{"formula": "amorphous In-Zn-O with In:Zn = 1:2", "case": "O atom (bonded to 1 In and 4 Zn; 2.67 Å from the defect) at an O vacancy holding one H (charge +1; as H on metal; the missing O was bonded to 3 Zn; nearest metals Zn at 1.7 Å, Zn at 1.8 Å, Zn at 2.7 Å, Zn at 2.9 Å and Zn at 3.2 Å)", "xc": "LAK on r2SCAN geometries", "remark": "such values missed their lab check; a learned potential made the glass", "¹⁷O QCC (C_Q) [MHz]": -1.55}
{"formula": "amorphous In-Zn-O with In:Zn = 2:1", "case": "O atom (bonded to 4 In; 2.78 Å from the defect) at an O vacancy holding two H (charge 0; as two H on metals; the missing O was bonded to 4 In; nearest metals In at 1.9 Å, In at 2.1 Å, In at 2.4 Å, In at 2.6 Å and In at 3.4 Å)", "xc": "r²SCAN", "remark": "such values missed their lab check; a learned potential made the glass", "¹⁷O QCC (C_Q) [MHz]": -2.59, "EFG asymmetry parameter η": 0.52}
{"formula": "amorphous oxide with a metal composition of In:Ga:Zn = 5:1:6", "case": "O atom (bonded to 1 In and 3 Zn; 3.60 Å from the defect) at interstitial H (charge -1; as a hydroxyl; nearest metals Zn at 2.3 Å, Zn at 2.4 Å, Zn at 2.5 Å, In at 2.5 Å and Zn at 2.8 Å)", "xc": "LAK on r2SCAN geometries", "remark": "such values missed their lab check; a learned potential made the glass; it may ionize in a larger cell; metals trap two of the electrons, and in HSE06 such forms are almost never as stable as charge +1", "¹⁷O QCC (C_Q) [MHz]": 1.82}
{"formula": "amorphous oxide with a metal composition of In:Ga:Zn = 1:1:4", "case": "O atom (bonded to 1 In and 2 Zn at 1.84 to 2.13 Å), non-defective cell, melt-quench realization 5", "xc": "r²SCAN", "remark": "such values missed their lab check; a learned potential made the glass", "¹⁷O QCC (C_Q) [MHz]": 5.37, "EFG asymmetry parameter η": 0.60}